CsTl2NbSe4 (space group I-42m, tetragonal) | r2SCAN+rVV10 | density 5.94 g/cm³ | energy relative to the most stable decomposition products 12 meV/atom | E_coh 3.79 eV per atom